DFT results

Formula, Symmetry, Functional, Result
V₈Ga, C2/m, r2SCAN meta-GGA, largest atom-resolved magnetic moment 1.13 μ_B; μ0M 0.00 T; magnitude of the spin polarization at the Fermi level 0.00 %
TlIn₃Se₄, I422, r2SCAN meta-GGA, calculated density 6.28 g/cc; energy relative to competing phases 58 meV per atom; atomization energy per atom 3.04 eV/atom
CaY₂O₄, Fd-3m, HSE06 hybrid DFT, calculated min. direct gap 5.93 eV
Ca₆PbO₈, Fm-3m, "r2SCAN for the defects, against the other code's G0W0 band edges", p-type pinning energy E_pin(p) − E_VBM(G₀W₀) 2.40 eV; n-type Fermi-level limit below the G₀W₀ conduction band edge 0.49 eV